Calculations on the fcc Ir(111) / C54 TiSi2(001) junction (listed from the bottom up, matched at 3:1 surface cells, strained by up to 0.7%, close-packed rows parallel, with a the shortest axis and c the longest) with PBEsol + Landauer transport (remark: the same calculation in r2SCAN missed its lab check on sharp joins of pure metals; an idealized interface) yield a specific resistance of 1.44 fΩ m², a mean electron reflection probability (incident from the lower Ir) of 79.9 %, a mean electron reflection probability (incident from the upper TiSi2) of 30.9 % and a Landauer conductance per area of 0.3837 ×10¹⁵ S/m².
With DFT-r2SCAN, we obtain for an O atom (bonded to 2 In and 1 Ga; 3.55 Å from the defect) at an O vacancy holding two H (charge +2; as one H on metal and a hydroxyl; the missing O was bonded to 4 In; nearest metals In at 2.1 Å, In at 2.2 Å, In at 2.3 Å, In at 2.7 Å and In at 3.6 Å) in amorphous In-Ga-Zn oxide (In:Ga:Zn = 4:1:1) (remark: not checked against measurements; a learned potential made the glass; includes a lasting rearrangement of the glass; without the cell's charged background, about 0.2 eV higher per unit of positive charge; with the core hole its sign may differ) an initial-state O 1s binding-energy shift (relative to its element's mean in the defect-free film) of 0.40 eV and an initial-state O 1s binding-energy shift (relative to the same atom without the defect) of -0.02 eV.
Calculations on ZnO (wurtzite), Ca content 50% of cation sites (fully relaxed, single Zn24Ca24O48 SQS) with r²SCAN+rVV10 yield a volume per cation site of 27.82 Å³, a c/a ratio of 1.371 and a mean internal parameter u of 0.4370.
Calculations on a perovskite cell of 4 SrTiO3 units with co-substitution of 1 Ti by Ga and 1 O by F (stress-free Pm cell, most stable ordering found, pseudocubic frame with a ≤ b ≤ c, single-domain state at 0 K, strain held fixed) with DFT-PBEsol (remark: the same calculation in r2SCAN+rVV10 missed its lab check; the cell is polar, so this may be a frozen ferroelectric's response; omits the quantum motion that keeps real SrTiO3 non-polar) yield a mean static permittivity of 76.2, a static permittivity along a of 84.3, a static permittivity along b of 78.8 and a static permittivity along c of 65.3.
With ωB97M-V//ωB97X-D3(BJ), we obtain for TaO2Cl⁻(g) → TaO2⁻(g) + Cl(g) (remark: not checked against measurements) a dissociation energy at 0 K of 5.12 eV.
Calculations on an O atom (bonded to 4 Ga; 3.12 Å from the defect) at interstitial H (charge +1; as a hydroxyl; nearest metals Ga at 2.4 Å, Ga at 2.5 Å, Ga at 2.6 Å, Ga at 2.6 Å and In at 2.7 Å) in amorphous In-Ga-Zn oxide (In:Ga:Zn = 1:4:1) with DFT-r2SCAN (remark: such values missed their lab check; a learned potential made the glass) yield a quadrupole coupling C_Q of ¹⁷O of -2.29 MHz and a field-gradient asymmetry η of 0.45.
Calculations on a free-standing (001) film of 6 cation layers cut from monoclinic (P21/c) HfO2 (with 1 × (O replaced by 2 Cl) on each face per 26 Å² cell) with HSE06 on r²SCAN+rVV10 geometries (remark: not checked against measurements) yield a surface energy (mean of both faces, relative to the crystal and free HCl and H2O at 0 K) of 0.76 J/m², an energy relative to the bulk monoclinic (P21/c) phase and free HCl and H2O at 0 K of 208.6 meV per cation, an energy change from the bare film (per O replaced by 2 Cl, taking up HCl and giving off H2O, negative if favorable) of -1.401 eV, a magnitude of the difference between its faces' vacuum levels of 0.00 eV and a change in ionisation energy from the bare film (from the bulk band edge, mean of both faces) of 0.62 eV.
Calculations on the reaction [C4H10O3P]* + Ru(tmm)(CO)3 → [C4H10O3P]Ru(tmm)(CO)2* + CO (Ru(tmm)(CO)3 = tricarbonyl(trimethylenemethane)ruthenium) at a full inhibitor layer of butylphosphonic acid (bound by BuPO3H2 + OH* → PC4H10O3* + H2O; 0.7 per nm²) on amorphous SiO2 with a methylated surface, used as a model of SiOCH, having 2.8 Si-CH3 and 1.4 OH per square nanometer (cell footprint 1.45 nm²) with r²SCAN+rVV10 (remark: an unconfirmed saddle; one patch of a glass that a learned potential made; the slab may have a lower form) yield a Bader charge of the reacting O atom at the transition state of -1.51 e, a Bader charge of the reacting Ru atom at the transition state of 0.90 e and a Bader charge of the reacting C atom at the transition state of 1.06 e.